First-principles data

## Cs5AgI4 (I4/mmm)
r²SCAN+D4 results
calculated energy band gap: 1.96 eV

## La2Ga3C (Imm2)
HSE results
calculated energy band gap: 0.00 eV